At the r2SCAN level, lead(II) zirconate in Amm2, orthorhombic ([001] axis strained uniaxially by -1.5%) shows an electron effective mass of 0.35 m₀. According to LDA, ZnCuSn₂O₆ in R3, rhombohedral has a net spin moment of 0.10 μB/atom. According to r2SCAN, Pt2Ni3Al5 in C2/m has a shortest Ni–X distance (X in the first shell) of 2.465 Å and a distance from Ni to its farthest first-shell neighbor of 2.997 Å. At the PBEsol level, HfZr3Sb2As2 in P3m1 (remark: without LO-TO splitting) shows a top zone-centre optical mode of 268 cm^-1. When unstrained CoNi3 (Fm-3m) is measured, the ordered moment is 1.9 μB (for Co, neutron diffraction). At the r2SCAN+rVV10 level, CoNi₃ in P6̄m2, hexagonal (under biaxial strain of +1.5% in the (0001) plane) shows an electronic density of states near the Fermi level (within about 0.2 eV) of 1.206 states/eV per atom, a Fermi-surface average of vF of 2.902 10⁵ m/s, a spin polarization around the Fermi energy of -76.38 %, a maximum site-projected spin moment of 2.000 μ_B, a strain energy Es of 7.160 meV atom⁻¹ and a mean in-plane stress (negative in compression) of 6.822 GPa. According to PET-MAD-S 1.6 (machine-learned potential), AuCuIn₂Bi₄ in P3m1, trigonal has an elastic stiffness coefficient c44 of 17.48 GPa, a Voigt-Reuss-Hill Poisson ratio ν_VRH of 0.387, a longitudinal acoustic velocity (polycrystalline average) of 2.802 km s⁻¹, a polycrystalline transverse sound velocity of 1.204 km s⁻¹ and a Debye temperature from elastic constants of 134.4 K. At the HSE06 level, Pb₄SnSe₃Te₂ in I4mm, tetragonal (under biaxial strain of -1% in the (001) plane) shows a cell volume per atom of 30.7 Å³ per atom. According to r2SCAN+rVV10, Nb₄WSe₁₀ in R3m, rhombohedral (under biaxial strain of -1.5% in the (0001) plane) has an a-axis lattice constant of 3.380 Å, a unit-cell parameter c of 97.00 Å, a ρ of 6.983 g cm⁻³, a nearest-neighbor distance averaged over all atoms of 2.575 Å, a shortest W–X distance (X in the first shell) of 2.545 Å and a distance from W to its farthest first-shell neighbor of 2.546 Å. Experimentally, Nb2CS2 (MXene) at ambient pressure has a band gap of 0 eV (a metal, no gap). At the BEEF-vdW level, 1T-Nb2CS2 in P-3m1 (at 0.5 GPa) shows a theoretical energy gap of 0.00 eV. According to r2SCAN+rVV10, Ti₂TaVN₂ in P4mm, tetragonal (under biaxial strain of -1.5% in the (100) plane) has a reflectance at 589 nm of 54.27 %, an index of refraction at 589 nm of 2.861, a k at 589 nm of 3.181, an index of refraction at 193 nm of 1.763 and a k at 193 nm of 2.361. At the PBEsol level, TiCo₆Pt₅ in Cmmm, orthorhombic shows an electronic density of states near the Fermi level (within about 0.4 eV) of 1.177 states/eV per atom, a spin polarization around the Fermi energy of -50.53 %, a Voigt–Reuss–Hill shear modulus of 117.9 GPa, a Young's modulus (Voigt–Reuss–Hill average) of 304.1 GPa, a maximum site-projected spin moment of 1.533 μ_B and a Voigt-Reuss-Hill Poisson ratio ν_VRH of 0.290. According to HSE06, SrLa₂SnO₆ in R3, rhombohedral has a theoretical energy gap of 5.10 eV.